Simulation summary

At the HSE06 level, Pd$_2$Si (palladium silicide) (P31m, trigonal) shows an average DOS within approximately ±0.4 eV of the Fermi level of 0.175 states/eV per atom.

At the PBEsol level, a (11-20)-oriented surface of CuOSZn (P3m1, trigonal) (film thickness 10.0 Å) shows a ⟨d$_{NN}$⟩ of 1.993 Å, a film thickness measured between the outermost atomic centers of 9.154 Å and a smallest interatomic separation of 1.847 Å.